DFT results

MgCsF3 [#221]
functional: r2SCAN+rVV10
net magnetization: 0.00 μB per atom

Cr3FeN4 [#123]
functional: HSE06
calculated minimum direct band gap: 1.57 eV

SnHfAl2Mg2Na6O12(10-2) [#5]
functional: r²SCAN
ionisation energy: 5.01 eV

Cr3V3C [#227], hydrogen interstitial
functional: r²SCAN
remark: in a cell of 28 atoms
E_bind (single H interstitial): 0.07 eV
effective volume of one added hydrogen atom: 1.9 Å3

La2N2S [C2/c]
functional: HSE06
calculated band gap: 1.26 eV

Sc7ZrV7O29(CO3) [Cm], (010) surface
functional: r²SCAN
surface energy: 0.63 J/m2

Bi3SbS6 [#6]
functional: G0W0 with spin-orbit coupling
calculated band gap: 1.24 eV

Rb2TeO2F4 [I4/mmm]
functional: r2SCAN+rVV10
STH binding energy: 1.22 eV
hole polaron level depth (ε_pol − E_VBM): 2.84 eV